- In2Al3P4Sb in Cm, (010) surface, 4.1 Å film: hybrid DFT (HSE06) electron affinity 3.40 eV
- YGa3Al2N6 in P2, monoclinic: DFT (r2SCAN) median of the energy distribution of optical transitions 7.369 eV
- CaLaBi6 in P4/mmm, tetragonal, silicon on the bismuth site (Si(Bi)) (next to 8 Bi and 4 Ca), 1 in 24: DFT (r2SCAN) (remark: doubtful) substitution energy E_sub 1.23 eV
- MgCd5HgTe7 in P1, neutral Mg-on-Cd antisite (site 2 of 5), 28-atom cell: hybrid DFT (HSE06) calculated maximum bandgap in the neighbourhood of the Fermi energy 1.528 eV, calculated energy gap between occupied and unoccupied states 1.528 eV